* Ta-substituted rutile GeO2 (P42/mnm) ([Ta] = 2.2×10²¹ cm⁻³, 6.25% of Ge sites), periodically doped with neutral impurities, r2SCAN cell parameters from before doping, excluding SOC: HSE06 on r2SCAN geometries (remark: not checked against measurements) computed band center of the majority-spin Ta d states within the gap relative to E_VBM 3.48 eV, computed bottom edge of the Ta d level (majority spin) in the gap relative to the VBM 3.46 eV, computed majority-spin Ta d gap-level top, E − E_VBM 3.50 eV, occupancy of the majority-spin Ta d-like gap state 100 %, Ta contribution to the Ta d level within the band gap, majority-spin channel 77 %